Computed values

[ωB97M-V//ωB97X-D3(BJ)] gaseous MoCl5(NiPr2), name: pentachloro(diisopropylamido)molybdenum (remark: not checked against measurements; spin-contaminated): electron affinity at the fixed neutral geometry = 3.79 eV, EA_ad = 4.34 eV, anion VDE = 4.65 eV
[B2GP-PLYP-D3(BJ)//ωB97X-D3(BJ)] gaseous Cr(CO)4(OH2), name: aquatetracarbonylchromium (remark: not checked against measurements; the double hybrid and the other functionals disagree; spin-contaminated; an electronic state is unsure): electron affinity at the fixed neutral geometry = -0.34 eV
[B2GP-PLYP-D3(BJ)//ωB97X-D3(BJ)] gaseous V(NtBu)F3, name: (tert-butylimido)trifluorovanadium (remark: not checked against measurements): electron affinity at the fixed neutral geometry = 0.42 eV, EA_ad = 1.26 eV, anion VDE = 1.88 eV
[B2GP-PLYP-D3(BJ)//ωB97X-D3(BJ)] gaseous Cr(C2Me2)(CO)4, name: (2-butyne)tetracarbonylchromium (remark: not checked against measurements; spin-contaminated): electron affinity at the fixed neutral geometry = 0.23 eV, EA_ad = 0.84 eV, anion VDE = 1.27 eV
[ωB97M-V//ωB97X-D3(BJ)] gaseous Co(C2Me2)(CO)2(NO), name: (2-butyne)dicarbonyl(nitrosyl)cobalt (remark: not checked against measurements; the double hybrid and the other functionals disagree; spin-contaminated): electron affinity at the fixed neutral geometry = 0.11 eV, anion VDE = 1.45 eV
[ωB97M-V//ωB97X-D3(BJ)] gaseous MoCl5(OSiMe3), name: pentachloro(trimethylsiloxo)molybdenum (remark: not checked against measurements; far from the other functionals): electron affinity at the fixed neutral geometry = 4.45 eV, EA_ad = 4.77 eV, anion VDE = 4.94 eV